DFT results

Within transition-state theory on rev-vdW-DF2//r2SCAN+rVV10, the reaction [C4H9O3P]H* + MoO2Cl2 → [C4H9O3P]MoO2Cl* + HCl at a full inhibitor layer of butylphosphonic acid (bound by BuPO3H2 + OH* → PC4H10O3* + H2O; 1.4 per nm²), less one molecule per cell, on a-WO₃ surface (4.1 OH nm⁻²) representing the native oxide of tungsten (in-plane cell area 1.46 nm², pressure of the gas 10 Pa) (remark: not checked against measurements; a lower path may exist; from a constrained structure, not a true saddle; one patch of a glass that a learned potential made; the products lie above the transition state; with estimated vibrations) is found to have a Arrhenius activation energy of the reaction from the adsorbed state (400 °C) of 0.69 eV, a log10 of the rate constant of the reaction from the adsorbed state in s⁻¹ (400 °C) of 8.1 and a log10 of the reaction probability per collision (400 °C) of -5.2.

Within optB88-vdW//r2SCAN+rVV10, the reaction O-[C3H9Si]* + HfI4 → O-HfI3* + [C3H9Si]I at a full inhibitor layer of (dimethylamino)trimethylsilane (bound by SiMe3(NMe2) + H* → SiC3H9* + C2H7N; 2.5 per nm²) on non-crystalline HfO₂ with 6.7 surface OH groups per square nanometer (lateral cell area: 1.19 nm²) (remark: not checked against measurements; one patch of a glass that a learned potential made) is found to have a transition-state energy (relative to the separated reactants) of 0.99 eV, an activation barrier (from the adsorbed state) of 1.91 eV, a reaction energy (from the separated reactants to the adsorbed products) of -0.78 eV and a reaction energy (from the separated reactants to the separated products) of -1.07 eV.

Within transition-state theory on r2SCAN+rVV10, the reaction Ru(tmm)(CO)3 → Ru(tmm)(CO)2* + CO* (Ru(tmm)(CO)3 = tricarbonyl(trimethylenemethane)ruthenium) at a full inhibitor layer of 3-hexyne (bound by hexyne → C6H9* + ½ H2; 3.0 per nm²) on bare Pt(111) (1.67 nm² cell, gas at 10 Pa) (remark: not checked against measurements; a higher saddle may lie on the way; a surface atom is drawn up, over an unknown barrier; an unconfirmed saddle; the inhibitors move aside, over an unknown barrier; the product can fall back, so it assumes a further step that takes 1 s; with estimated vibrations) is found to have a log10 of the net rate per site in s⁻¹, ignoring competing reactions (150 °C) of -27.3, a log10 of the net rate per site in s⁻¹, ignoring competing reactions (250 °C) of -24.2 and a log10 of the net rate per site in s⁻¹, ignoring competing reactions (350 °C) of -22.4.

Within r2SCAN+rVV10, bis(acetylacetonato)dicarbonylruthenium adsorbed on hydroxylated monoclinic ZrO₂(-111) facet bearing 4.5 bridging OH groups per square nanometer (lateral cell area: 1.33 nm²) (remark: not checked against measurements; crowded by its periodic images; includes a rearrangement of the surface; the adsorbed molecule has a nearly broken bond) is found to have a molecular adsorption energy (negative if bound) of -2.11 eV.

Within r2SCAN+rVV10, MoO2Cl2 adsorbed on a full inhibitor layer of pinacolborane (bound by HBpin + H* → BC6H12O2* + H2; 2.7 per nm²) on non-crystalline Al₂O₃ with 7.2 surface OH groups per square nanometer (lateral cell area: 1.11 nm²) (remark: not checked against measurements; one patch of a glass that a learned potential made; the slab has a lower form) is found to have a molecular adsorption energy (negative if bound) of -0.61 eV.

Tricarbonyl(trimethylenemethane)ruthenium adsorbed on a full inhibitor layer of aniline (bound by aniline → C6H6N* + ½ H2; 3.5 per nm²) on W(110), with half a layer of O in threefold hollows (2×1) (1.70 nm² cell) was studied in transition-state theory on optB88-vdW//r2SCAN+rVV10 (remark: not checked against measurements; with estimated vibrations), where its log10 of the rate constant of molecular desorption in s⁻¹ (150 °C) equals 12.4.

The reaction C2H5O* → C2H5* + O* at a full inhibitor layer of ethanol (bound by EtOH → C2H5O* + ½ H2; 5.9 per nm²) on bare Mo(110) (1.54 nm² cell) was studied in r2SCAN+rVV10 (remark: the reference surface relaxed to a lower form; the top and products are at different molecules of the layer), where its O-C distance at the transition state (a bond that the reaction breaks) equals 1.98 Å, its lower bound on the transition state's imaginary frequency equals 689 cm-1 and its zero-point correction to the activation barrier equals -0.10 eV.

Within transition-state theory on optB88-vdW//r2SCAN+rVV10, dimethylbis(methylcyclopentadienyl)hafnium adsorbed on a full inhibitor layer of aniline (bound by aniline → C6H6N* + ½ H2; 1.9 per nm²), less one molecule per cell, on Ru (0001), bare (lateral cell area: 1.57 nm²) (remark: not checked against measurements; with estimated vibrations) is found to have a Arrhenius activation energy of molecular desorption (250 °C) of 1.66 eV, a log10 of the rate constant of molecular desorption in s⁻¹ (150 °C) of -0.1, a log10 of the rate constant of molecular desorption in s⁻¹ (250 °C) of 3.7 and a log10 of the rate constant of molecular desorption in s⁻¹ (350 °C) of 6.3.